DFT results

When AcP (space group P6₃/mmc) is calculated with r2SCAN meta-GGA, the V/N is 31.6 Å3/atom.